Simulation summary

optB86b-vdW gives a substitutional calcium impurity at the lithium site in cubic Ir1 Li1 Si1 Ti1 (space group F-43m) (1/16 substitution) (remark: doubtful: it includes the strain energy of another functional's geometry) a substitution energy of 2.62 eV.

LMBJ predicts that cubic B3 Ga1 N4 (space group P-43m) has a hole effective mass m_h* harmonically averaged over directions of 0.707 m_e.

r2SCAN-L gives the (100) surface of YRu2GeSi (space group I4mm) (8.3 Å film) a vacuum work function of 4.34 eV.

PET-OMat-S (machine-learned potential) predicts that rhombohedral Al2 As5 Ga4 P1 (space group R3) has a mean atomic volume of 23.2 A^3/atom.